Computed values

Task: estimate the LAK on r2SCAN geometries result for a Zn atom (bonded to 4 O; 3.90 Å from the defect) at an O vacancy (charge 0; the missing O was bonded to 1 In, 1 Ga and 2 Zn; nearest metals Ga at 1.5 Å, In at 1.9 Å, Zn at 2.2 Å, Zn at 2.5 Å and In at 3.5 Å) in melt-quenched amorphous InGaZnO4 (quench rate 270 K/ps) (remark: such values missed their lab check; a learned potential made the glass).
Answer: zinc-67 quadrupolar coupling C_Q 22.9 MHz